Calculated properties

According to r2SCAN+rVV10, a freestanding (111)-oriented monoclinic Hf0.5Zr0.5O2 (P21/c) thin film with a thickness of 5 cation layers (Hf/Zr in alternate layers, double-sided adsorption, 3 HCl per side, cell area 49 Å²) (remark: not checked against measurements; sensitive to the arrangement of H) has a magnitude of the difference between its faces' vacuum levels of 0.01 eV and a change in ionisation energy from the bare film (from the bulk band edge, mean of both faces) of 1.77 eV.